Compound	Symmetry	Case	Method	Remark	Enthalpy of formation [eV/atom]
Mo1 S4 Se4 W3	Pm, No. 6	-	rev-vdW-DF2	-	-0.79
As1 Bi2 La4 N2	C2/m, No. 12	-	BEEF-vdW	doubtful: it includes the strain energy of another functional's geometry	-1.18
Ta5NbS8	Pm	-	DFT-PBEsol	-	-1.15
titanium vanadium aluminum carbide (Ti3VAl2C2)	P-3m1, No. 164	-	hybrid DFT (HSE06)	-	-0.79
Sb1 Te1 Ti1	Immm, No. 71	-	DFT-PBEsol	-	-0.59
La2AgSn2	P4/mbm	-	hybrid DFT (HSE06)	doubtful: it includes the strain energy of another functional's geometry	-0.72
Cd1 Pb1 S1 Se3 Zn2	Pmm2, No. 25	-	AM05	doubtful: it includes the strain energy of another functional's geometry	-0.49
ordered KI0.5Br1.5	C2/m, No. 12	-	WC	-	-1.46
RbHI2	I4/mcm	-	MACE-MPA-0 (machine-learned potential)	-	-0.91
AuCu4MgZn3 intermetallic	Fmm2, No. 42	-	DFT-PBEsol	-	-0.11
ordered In0.5Al0.5S	I4/mcm, No. 140	-	DFT (LDA)	-	-1.00
Ir2 Mg1 Rh1 Y3 Zn2	Amm2, No. 38	-	hybrid DFT (HSE06)	doubtful: it includes the strain energy of another functional's geometry	-0.77
C1 Se2 Ta1 V1	P3m1, No. 156	free-standing 2D crystal, 1 monolayer	rVV10	-	-0.60
S1 Sb1 Sc2	Pnma, No. 62	-	PET-MAD-S 1.6 (machine-learned potential)	-	-1.64
CoPt3 intermetallic	I4/mmm, No. 139	-	r²SCAN-L	doubtful: it includes the strain energy of another functional's geometry	-0.04
Ti6Ir7Al16 intermetallic	Fm-3m, No. 225	-	optB86b-vdW	doubtful: it includes the strain energy of another functional's geometry	-0.76